First-principles data

Cs2SnI6 double perovskite by r²SCAN (remark: without LO-TO splitting) => maximum zone-center phonon frequency (no LO-TO splitting) 159 1/cm